Calculated properties

According to r²SCAN+rVV10, SiSe (P21/c) has a formation energy from the elements of -0.3 eV/atom.

According to LDA, GaCsC₉Te₂ (Fmmm) has a crystal density of 3.98 g/cm^3, an E_hull (compound itself excluded from the hull) of 41 meV/atom and a N(E_F) of 0.04 per eV per atom.

At the r²SCAN level, Ir₃Ru₃V (P6₃/m) shows a mean atomic volume of 14 Å³/atom.

At the r²SCAN level, ordered Ba₀.₅Ca₀.₅H₂ (021) (P2₁/c) shows a γ_surf of 0.5 J m⁻².

At the derived from HSE06, and from the study of self-trapping (r²SCAN, with the carrier's self-interaction removed), with any spin-orbit correction level, TiZrSrO₅ (C2/c) shows a calculated electron polaron level relative to the valence band maximum, with any spin-orbit correction to E_g of 3.41 eV.

According to r²SCAN, Zn3TaN4 (Pmn21) has a formation energy from the elements of -0.4 eV/atom.

According to r²SCAN+U+rVV10, WVO₅ (P4/n) has a formation energy from the elements of -2.3 eV/atom.

At the PBEsol level, In₂MgTe₄ (I-4) shows a formation energy from the elements of -0.4 eV/atom.